DFT results

When Hf₂PdW [P4/mmm] (+4.5% uniaxial strain along [110]) is calculated with hybrid DFT (HSE06), the N(E) within ~0.2 eV of EF is 0.572 states/eV per atom, the mean Fermi speed is 4.936 10⁵ m/s, the elastic strain energy is 21.32 meV atom⁻¹ and the longitudinal stress in uniaxial tension (+) or compression (−) is 8.192 GPa.
We ran DFT (r2SCAN) on MoSi2-type PdTi₂ (-1.5% biaxial strain in the (100) plane) and found that its N(E) within ~0.2 eV of EF is 0.575 states/eV per atom, its mean Fermi speed is 4.460 10⁵ m/s, its elastic strain energy is 5.355 meV atom⁻¹ and its average in-plane stress (tensile positive) is -3.655 GPa.
When ZrWCoSi2 [I-4m2] (+3% biaxial strain in the (110) plane) is calculated with AM05, the N(E) within ~0.2 eV of EF is 0.905 states/eV per atom, the spin polarisation of the electronic states near the Fermi level is -31.36 %, the largest atomic spin magnetic moment is 0.940 μB, the elastic strain energy is 28.30 meV atom⁻¹ and the average in-plane stress (tensile positive) is 9.873 GPa.
When BaBi₂GaLi [I4̄m2] (on the lattice of LiBaAlBi2) is calculated with PBEsol+D3(BJ), the N(E) within ~0.2 eV of EF is 0.103 states/eV per atom.
We ran hybrid DFT (HSE06) on Au₄InLaZn [I4̄m2] (on the lattice of SrAu4ZnIn) and found that its N(E) within ~0.2 eV of EF is 0.358 states/eV per atom.
We ran DFT (PBEsol) on Pt3Rh [Pm-3m] and found that its N(E) within ~0.2 eV of EF is 1.765 states/eV per atom and its mean Fermi speed is 3.561 10⁵ m/s.
When VTiSiGe3 [C2] is calculated with DFT (PBEsol), the N(E) within ~0.2 eV of EF is 0.400 states/eV per atom, the VRH shear modulus G is 105.7 GPa, the modulus of elasticity (Hill average) is 254.7 GPa, the ħω_p (directional average) is 3.718 eV, the direction-averaged ρλ is 19.17 10⁻¹⁶ Ω m² and the polycrystalline Poisson's ratio ν (Hill average) is 0.205.
We ran DFT (r2SCAN) on tetraindium triselenide [R3̄m] (on the lattice of In4Te3) and found that its N(E) within ~0.2 eV of EF is 0.421 states/eV per atom.
We ran optB88-vdW on GeSSc₄Se₂ [P2/m] and found that its N(E) within ~0.2 eV of EF is 0.436 states/eV per atom.
When Ti₃W₅ [Pm] is calculated with SG4, the N(E) within ~0.2 eV of EF is 0.996 states/eV per atom.
When ZrPd2 [I4/mmm] is calculated with DFT (PBEsol), the N(E) within ~0.2 eV of EF is 0.614 states/eV per atom and the mean Fermi speed is 3.859 10⁵ m/s.
We ran r²SCAN+D3(BJ) on SeTa₂ [P4/nmm] (-1.6% uniaxial strain along [110]) and found that its N(E) within ~0.2 eV of EF is 0.613 states/eV per atom, its elastic strain energy is 4.291 meV atom⁻¹ and its longitudinal stress in uniaxial tension (+) or compression (−) is -4.450 GPa.
We ran OFR2 on HfOZr [P3m1] (+2.4% shear strain between [0001] and [1-100]) and found that its N(E) within ~0.2 eV of EF is 0.269 states/eV per atom and its mean Fermi speed is 5.717 10⁵ m/s.
When Ti5Ge [Cmmm] (on the lattice of Ti5Sn) is calculated with DFT (r2SCAN), the N(E) within ~0.2 eV of EF is 1.112 states/eV per atom.
When titanium monosilicide [P4/mmm] is calculated with GAM (remark: doubtful), the N(E) within ~0.2 eV of EF is 0.505 states/eV per atom.
When nickel monoboride [Pnma] is calculated with DFT (PBEsol), the N(E) within ~0.2 eV of EF is 0.407 states/eV per atom.
When AlN₄RuW₂ [P3m1] is calculated with r²SCAN+SOC, the N(E) within ~0.2 eV of EF is 0.534 states/eV per atom.
When Ba₂IrO₆Zn [Fm3̄m] (-2% biaxial strain in the (001) plane) is calculated with PBEsol+SOC (remark: not the ground state), the N(E) within ~0.2 eV of EF is 0.534 states/eV per atom, the largest atomic spin magnetic moment is 0.699 μB and the largest single-atom μ_orb (magnitude) is 0.059 μB.
When BaInPdZn [R3m] (on the lattice of BaAuZnIn) is calculated with TM, the N(E) within ~0.2 eV of EF is 0.603 states/eV per atom and the mean Fermi speed is 4.522 10⁵ m/s.
We ran r²SCAN+rVV10 on CoMgRuTa [F4̄3m] and found that its N(E) within ~0.2 eV of EF is 0.130 states/eV per atom.
When AgRu₇ [P4/mmm] is calculated with DFT (LDA), the N(E) within ~0.2 eV of EF is 1.028 states/eV per atom.
When LaCuAl3 [I4mm] (on the lattice of LaAuAl3) is calculated with SOGGA, the N(E) within ~0.2 eV of EF is 0.287 states/eV per atom, the ħω_p (directional average) is 4.167 eV, the intraband plasma frequency ωp (E ∥ ab) is 4.411 eV, the free-carrier plasma energy in the c direction is 3.628 eV, the direction-averaged ρλ is 20.62 10⁻¹⁶ Ω m² and the ρ0λ within the basal plane is 18.93 10⁻¹⁶ Ω m².
We ran DFT (PBEsol) on RhW₂ [Fd3̄m] and found that its N(E) within ~0.2 eV of EF is 0.706 states/eV per atom, its VRH shear modulus G is 82.69 GPa, its modulus of elasticity (Hill average) is 224.7 GPa, its elastic modulus C11 is 370.8 GPa, its elastic modulus C12 is 211.3 GPa and its elastic modulus C44 is 84.73 GPa.
We ran DFT (r2SCAN) on AuSr₄Zn [P4/mmm] and found that its N(E) within ~0.2 eV of EF is 1.367 states/eV per atom, its ħω_p (directional average) is 2.970 eV, its intraband plasma frequency ωp (E ∥ ab) is 2.870 eV, its free-carrier plasma energy in the c direction is 3.161 eV, its direction-averaged ρλ is 17.34 10⁻¹⁶ Ω m² and its ρ0λ within the basal plane is 18.36 10⁻¹⁶ Ω m².
When Ga3NAs2 [P3m1] (+2.4% biaxial strain in the (10-10) plane, other dimensions held) is calculated with rSCAN, the N(E) within ~0.2 eV of EF is 0.087 states/eV per atom.
We ran r²SCAN+D3(BJ)-ATM+SOC on ZrIrCu [Cmcm] and found that its N(E) within ~0.2 eV of EF is 0.542 states/eV per atom.
When Hf2W3Pt [R-3m] is calculated with WC, the N(E) within ~0.2 eV of EF is 0.856 states/eV per atom.
We ran vdW-DF-cx on SeTe₅Zr₃ [R3] and found that its N(E) within ~0.2 eV of EF is 0.311 states/eV per atom.
When TaNb3Sn2 [Amm2] is calculated with LAK, the N(E) within ~0.2 eV of EF is 0.372 states/eV per atom.
We ran hybrid DFT (HSE06) on SrMgPtGe2 [I-4m2] (+1.5% biaxial strain in the (001) plane) and found that its N(E) within ~0.2 eV of EF is 0.283 states/eV per atom, its elastic strain energy is 3.900 meV atom⁻¹ and its average in-plane stress (tensile positive) is 1.954 GPa.
When Al₂TiV [P4/mmm] is calculated with hybrid DFT (HSE06), the N(E) within ~0.2 eV of EF is 0.483 states/eV per atom and the mean Fermi speed is 3.758 10⁵ m/s.
We ran hybrid DFT (HSE06) on CuIr₂Rh [Pmm2] (on the lattice of Ir2RhPt) and found that its N(E) within ~0.2 eV of EF is 0.730 states/eV per atom and its mean Fermi speed is 4.689 10⁵ m/s.